compound	space group	case	method	remark	result
low-cristobalite SiO2(101) carrying 4.9 single (Q³) SiOH groups per 100 Å²	-	reaction Ge-O-H* + ZrCl4 → Ge-O-ZrCl3* + HCl (next cycle's ligand exchange; following O-H* + GeCl4 → O-GeCl3* + HCl and then O-GeCl3* + H2O → O-GeCl2(OH)* + HCl and then O-GeCl2(OH)* + H2O → O-GeCl(OH)2* + HCl and then O-GeCl(OH)2* + H2O → O-Ge(OH)3* + HCl; the grafted Ge is bonded to one O of the surface), 1.63 nm² cell	r2SCAN+rVV10	-	change in zero-point energy from the adsorbed initial state to the transition state -0.13 eV; zero-point vibrational energy (ZPVE) correction to the transition state energy with respect to the isolated reactants -0.12 eV; zero-point correction to the adsorption energy of the unreacted molecule 0.00 eV; ZPE contribution to ΔE_rxn (separated products relative to separated reactants) -0.13 eV
hexagonal lanthanum(III) oxide	P-3m1	Y replacing La (Y_La), charge +1, spin 1/2, about C1 symmetry, nucleus: La with 7 O at 2.30 to 2.85 Å, 2.85 Å from the atom with the most spin	HSE06 hybrid DFT	-	Voronoi spin population of the atom 0.002 electrons; p-projected spin magnetization within the atom's PAW sphere 0.003 electrons; integrated d spin density inside the atomic PAW sphere -0.002 electrons; f-orbital spin population in the atom's PAW sphere 0.001 electrons
hafnon (hafnium orthosilicate)	-	La–vacancy complex (La_Hf–V_O), in its lowest form at each charge	HSE06 hybrid DFT	not checked against measurements	charge-state transition level (−/2−) referenced to the VBM 6.63 eV; pressure coefficient of the (-1/-2) charge transition level with respect to the valence band edge 12 meV/GPa; d[EC − ε(-1/-2)]/dP 13 meV/GPa
reaction Al(N(CH3)2)2(acac)* → Al(N(CH3)2)(acac)* + N(CH3)2* on Al/Cu-terminated θ-CuAl2(101)	-	acac: acetylacetonate	optB88-vdW//rev-vdW-DF2	the same calculation in rev-vdW-DF2 missed its lab check	forward barrier Ea,fwd, referenced to the adsorbed reactant 0.15 eV; apparent activation barrier, referenced to the gas-phase reactant -2.12 eV
a-In-Ga-O (cation ratio In:Ga = 2:1)	-	O atom (bonded to 2 In and 2 Ga; 2.94 Å from the defect) at an O vacancy holding one H (charge +1; as H on metal; the missing O was bonded to 2 In and 2 Ga; nearest metals Ga at 1.8 Å, In at 2.2 Å, Ga at 2.3 Å, In at 2.4 Å and Ga at 3.4 Å)	r2SCAN meta-GGA	not checked against measurements; a learned potential made the glass; the structure isn't a minimum in HSE06; without the cell's charged background, about 0.2 eV higher per unit of positive charge; with the core hole its sign may differ	ΔEB(O 1s, initial state) with respect to the pristine-film O average 0.15 eV; change in the atom's initial-state O 1s binding energy on introducing the defect 0.02 eV
wurtzite Al0.75Sc0.25N with Zr on 6.25% of the cation sites and compensating vacancies on 2.08% of the cation sites	-	(0001) film at -3% biaxial strain, one quasi-random Al32Sc12Zr3N48 cell, uniform polarization reversal through the layered hexagonal structure	r2SCAN meta-GGA	the same calculation in r2SCAN+rVV10 missed its lab check; real films switch at far lower fields	homogeneous-switching coercive field from the path's steepest slope, forward 32.8 MV/cm; intrinsic coercive field from the maximum slope of the switching path, backward 32.6 MV/cm
baddeleyite-type hafnium dioxide	-	Se replacing O (Se_O), threefold O site, neutral, Se relaxed off the site, 1e20 defects/cm³, axes a < b < c	r2SCAN + T-matrix and Boltzmann transport	this method missed its lab check; the host's anharmonic force constants fit less well than usual	κL along a at room temperature 10.5 W/m·K; phonon thermal conductivity in the b direction at room temperature 11.5 W/m·K; lattice thermal conductivity perpendicular to the ab plane at room temperature 9.04 W/m·K
amorphous Ga-Zn oxide (Ga:Zn = 5:1)	-	O atom (bonded to 2 Ga and 2 Zn; 3.41 Å from the defect) at interstitial H (charge -1; as a hydroxyl; nearest metals Ga at 2.4 Å, Ga at 2.6 Å, Zn at 2.6 Å, Ga at 2.7 Å and Zn at 2.9 Å)	HSE06 on r2SCAN geometries	such values missed their lab check; a learned potential made the glass; metals trap two of the electrons; includes a lasting rearrangement of the glass	C_Q(¹⁷O) -1.15 MHz
reaction Ru(PhEt)(chd)* → Ru(cyclo[CH2CHCHCHCHCH])(PhEt)* + H* on Ru(10-15)	-	PhEt: ethylbenzene, chd: 1,3-cyclohexadiene	harmonic transition-state theory on rev-vdW-DF2	this method missed its lab check on barriers; an adsorbate's ring lies on the surface, and has nearly left its metal	base-10 logarithm of the per-site reverse rate constant in s⁻¹ at 300 °C and unit coverages 6.2
a-Ga-Zn-O (cation ratio Ga:Zn = 2:1)	-	Ga atom (with a share of the trapped electrons; neighbours O at 1.88 and 1.89 Å; nearest metal Ga at 2.59 Å; 4.17 Å from the defect) at interstitial H (charge -1; as a hydroxyl; nearest metals Ga at 2.2 Å, Ga at 2.2 Å, Zn at 2.4 Å, Ga at 2.9 Å and Ga at 3.1 Å)	r2SCAN meta-GGA	a learned potential made the glass; metals trap two of the electrons	excess s-electron population in the atomic sphere over that of the same atom in the absence of the defect 0.23
gas-phase ligand exchange Ir(hfac)(CO)2 + Zn(C2H5)2 → Ir(C2H5)(CO)2 + Zn(C2H5)(hfac)	-	hfac: hexafluoroacetylacetonate	r2SCAN-D4//ωB97X-D3(BJ)	not checked against measurements; DFT didn't confirm the whole path; the saddle lies below the separated products; part of the path wasn't followed, so the barrier may be higher	ΔH‡(298 K) from separated reactants on the singlet surface 11.2 kJ mol⁻¹
bixbyite In2O3	Ia-3	N on O's site, charge -1, no free-carrier scattering, 1e20 defects/cm³	r2SCAN + T-matrix and Boltzmann transport	this method missed its lab check on dopants that give free carriers	lattice thermal conductivity at room temperature with defect scattering from the mass difference only 13.4 W/m·K
Si(100)-2×1 surface saturated with H–Si–Si–NH2 dimers, all oriented the same way within a row	-	C atom (bonded to 3 H and Al; one of 3 alike) of intact adsorbed AlMe3, coverage 0.85 per nm²	r2SCAN on r2SCAN+rVV10 geometries	-	Q_Bader of C (ground state) -0.68 e; Bader atomic charge q(C) in the core-hole final state, hole charge counted -1.33 e; gain in QTAIM electron population of the adsorbate due to the core hole (exaggerates the charge transfer) 0.08; peak-to-peak variation of the initial-state carbon 1s shift among like atoms 0.34 eV
Al (aluminium)	Fm-3m	vacancy-assisted Bi migration, on Al's site, paired with a vacancy of Al	RPBE on r2SCAN geometries	the same calculation in r2SCAN missed its lab check on differences between solutes	intrinsic diffusion activation energy (equilibrium vacancies) 0.74 eV; activation energy for diffusion with a frozen-in vacancy concentration 0.19 eV
(0001) surface of AlN, three quarters of its topmost aluminum atoms capped by OH and the remainder by H2O, following adsorption of 1.0 HCl per square nanometer	-	1.00 nm² cell	r2SCAN+rVV10	a rebuilt layer, which a real surface needn't reach; the polar slab has an unscreened field; the starting surface has a lower form	average Bader atomic charge before the modification, for lifted surface Al bonded to 1 of the added Cl 2.52 e; mean Bader charge after the modification, lifted surface Al bonded to 1 Cl of the added atoms 2.58 e
intact Si-N bond near the Si4O5N2/Si interface on the (001) face	-	0.9 Å into the Si from interface 1, total charge 0, reaction: Si-N + H2O → Si-OH + H-N	RPBE	one path at one site in one model; an end point may not be fully relaxed; not checked against measurements	energy barrier from the initial state to the transition state 4.09 eV; reverse barrier 2.14 eV; energy change of the reaction (products minus reactants) 1.95 eV
second intermediate in the aqueous cleavage of the Sn-N bond of SnF3-NHSn(OH)3 (a cluster model of the oxidised surface of a nitride of Sn) by HF2⁻	-	3 further explicit waters, etchant at 1 mol/L, a path on which the metal first binds the new group; at this point: with the bond whole and a new group other than water on the metal	B3LYP-D4/C-PCM	-	d(Sn–N) for the bond to the leaving group 2.155 Å
reaction H2* → 2 H* on Ni/Si-terminated NiSi(111) precovered with 6.9 Cl per nm²	-	1.16 nm² cell	harmonic transition-state theory on r2SCAN+rVV10//rev-vdW-DF2	the same calculation in rev-vdW-DF2 missed its lab check on clean surfaces' barriers; DFT didn't follow the whole path	log10 of the rate constant of the forward reaction in s⁻¹ at 200 °C 5.6; log10 of the rate constant of the forward reaction in s⁻¹ at 300 °C 6.4; log10 of the rate constant of the forward reaction in s⁻¹ at 400 °C 6.9; log10 of the probability of reaction per impinging gas molecule at 300 °C, provided the layer does not block it -5.3
diamond-cubic Ge	Fd-3m	Bi on Ge's site next to P on Ge's site, at the measured lattice, charge 0	r2SCAN meta-GGA	-	average Bader charge of 3 Ge atoms 2.6 Å from the defect center 0.15 e; average Bader charge of 3 Ge atoms 3.9 Å from the defect center -0.05 e; average Bader charge of 2 Ge atoms 4.0 Å from the defect center 0.00 e; average Bader charge of 3 Ge atoms 4.3 Å from the defect center 0.03 e; average Bader charge of 3 Ge atoms 4.9 Å from the defect center 0.01 e; average Bader charge of 3 Ge atoms 6.4 Å from the defect center -0.02 e
clean Rh(111) surface	-	band of the symmetric Co-C stretch of CH bonded to two C and Co (one mode per cell) at the reacting site after the step CoCp(CO)2 → Co(C5H5)(CO)* + CO*, 1.0 nm² cell	r2SCAN+rVV10	the product may have lower forms	average length of the bonds undergoing the stretching vibration 2.057 Å; Cartesian force constant of the bonded pair projected onto the bond axis 5.5 eV/Å²; relative contribution of the named vibration to the band 67 %
bare (-111) surface of monoclinic ZrO2	-	O atom (in C12H10Co2O6; bonded to C, and to Zr of the surface; O-C 1.15 Å, O-surface Zr 2.55 Å) of reacted dicobalt hexacarbonyl tert-butylacetylene (rearranged), coverage 0.75 per nm²	HSE06 ΔSCF on r2SCAN+rVV10 geometries	not checked against measurements; other products may be lower; less sure, as electrons probably drifted into a level that the hole pulls down	core-level O 1s binding-energy shift (relative to O bonded to C in gaseous CCTBA) -0.17 eV
pristine am-Al2O3 surface	-	Cl atom (bonded to Al of the surface) of reacted SiH2Cl2 (split into ClH2Si (on O) and Cl (on Al)), coverage 0.90 per nm²	HSE06 ΔSCF on r2SCAN+rVV10 geometries	not checked against measurements; one small patch, and a learned potential made the glass; other products may be lower	chemical shift ΔEb of the chlorine 2p3/2 binding energy relative to chlorine bonded to silicon in SiH2Cl2 vapour -2.10 eV
CH3CH* → CH2CH* + H*, Al/Cu-terminated η2-CuAl(001), axes b < c < a	-	-	RPBE//rev-vdW-DF2	-	forward barrier Ea,fwd, referenced to the adsorbed reactant 1.25 eV
W2C	P-31m	Nb migration by the vacancy mechanism, on W's site, paired with a vacancy of W	r2SCAN meta-GGA	not checked against measurements; activation energies built on it missed their lab check	migration energy for three-dimensional diffusion 3.07 eV; highest saddle-point energy for solute jumps, relative to the most stable solute–vacancy pair 2.95 eV
aqueous cleavage of the Si-P bond of Si(OH)3-PH2 (a cluster model of phosphorus-doped silicon) by F⁻	-	3 further explicit waters, etchant at 1 mol/L, associative path	LC-ωPBE-D3(BJ)/SMD//B3LYP-D4	this method missed its lab check	Gibbs free energy change from the separated reactants to the product complex at 25 °C -39.9 kJ mol⁻¹
dissociation of adsorbed CH3CH2I into adsorbed CH3CHI and H on CH2CHCHCH2-precovered Mo(110) (1.8 CH2CHCHCH2 per nm²)	-	1.12 nm² cell	harmonic transition-state theory on RPBE//rev-vdW-DF2	the layer has a lower arrangement that the search missed; only an estimate, as no saddle converged; may be too fast, as any rise to the separated fragments isn't counted; a reactant or product has no intact minimum; further bonds break past the saddle	log10 of the rate constant of the forward reaction in s⁻¹ at 200 °C 8.4; log10 of the rate constant of the forward reaction in s⁻¹ at 300 °C 9.1; log10 of the rate constant of the forward reaction in s⁻¹ at 400 °C 9.7
NH2/NH-terminated β-Si3N4(0001) (6.0 and 6.0 nm⁻², respectively)	-	reaction N-H* + Ta(NtBu)(NMe2)3 → N-Ta(NtBu)(NMe2)2* + HNMe2 (first ligand exchange), 1.50 nm² cell	transition-state theory on rev-vdW-DF2//r2SCAN+rVV10	r2SCAN+rVV10 missed its lab check on barriers	log10(k/s⁻¹) from the adsorbed state at 100 °C 3.5; log10(k/s⁻¹) from the adsorbed state at 200 °C 5.4; log10(k/s⁻¹) from the adsorbed state at 300 °C 6.7; log10(k/s⁻¹) from the adsorbed state at 400 °C 7.5
gaseous RuH(iPr-amd)(CO)2⁻	-	doublet, anion of: dicarbonyl(N,N'-diisopropylacetamidinato)hydridoruthenium	ωB97X-D3(BJ)	-	zero-point energy 7.298 eV
wurtzite Al0.67Sc0.33N(0001) thin-film capacitor with its top and bottom Mo(110) electrodes shorted together	-	8 cation planes thick, ordered alloy with zigzag chains of the rarer cation, bcc Mo strained to fit the film, abrupt single-domain model, with Al in place of the metal of the electrode's first plane at its top interface, at the top electrode	RPBE on r2SCAN+rVV10 geometries	the same calculation in r2SCAN+rVV10 missed its lab check; an electrode reconstructed; includes any change in the interface's bonding	switching-induced shift of the electron injection barrier (P away from minus toward the electrode) -0.59 eV
InGaZnO4 (amorphous)	-	O atom (bonded to 2 In and 1 Ga; 3.98 Å from the defect) at interstitial H (charge +1; as a hydroxyl; nearest metals In at 2.5 Å, Zn at 2.5 Å, Zn at 2.5 Å, Ga at 2.8 Å and Zn at 3.1 Å)	r2SCAN meta-GGA	not checked against measurements; a learned potential made the glass; without the cell's charged background, about 0.2 eV higher per unit of positive charge; with the core hole its sign may differ	ΔEB(O 1s, initial state) with respect to the pristine-film O average -0.35 eV; change in the atom's initial-state O 1s binding energy on introducing the defect 0.12 eV
Hf-for-Si substitution near the HfO2/Si(001) interface	-	1.3 Å into the Si from interface 2, the lower (001) face of Si against HfO2, at a site bonded to 4 Si	HSE06 hybrid DFT	one site in one model; includes a wider rearrangement of the stack; not converged with the cell's size; its depth differs with its charge; includes rebonding	configuration-coordinate difference ΔQ between the +2 and 0 charge states 32.4 amu^½ Å
amorphous In-Ga-Zn oxide (In:Ga:Zn = 1:2:1)	-	O atom (bonded to 1 In, 1 Ga and 1 Zn at 1.82 to 2.07 Å), defect-free, quenched sample 5	LAK on r2SCAN geometries	such values missed their lab check; a learned potential made the glass	C_Q(¹⁷O) 5.50 MHz